First-principles data

PBEsol on HSE06 geometries run on monoclinic HfO2 (P2_1/c, No. 14), Fe interstitial (Fe_i), charge +1, spin 3/2, about Ci symmetry, nucleus: Hf with 7 O at 2.03 to 2.26 Å, 4.68 Å from the atom with the most spin, mean of 2 alike (remark: hardly checked against measurements for such a metal; the isotropic part lacks core polarization) finished: ¹⁷⁷Hf isotropic hyperfine parameter a_iso = 1.11 MHz, axial part (A∥ − A_iso)/2 of the ¹⁷⁷Hf hyperfine tensor = 0.18 MHz